Computed values

the Σ83 (992)[1-10] symmetric tilt grain boundary in bcc Mo was studied in r2SCAN + Landauer transport (remark: this method missed its lab check; may not be converged), where its specific resistance equals 0.771 fΩ m², its average reflection probability R equals 47.5 % and its area-normalized Landauer conductance equals 0.6163 ×10¹⁵ S/m².